DFT results

crystal  space group  functional  formation energy [eV/atom]
hexagonal Zr$_5$Zn  P$\bar{6}$2m, #189  hybrid DFT (HSE06)  0.00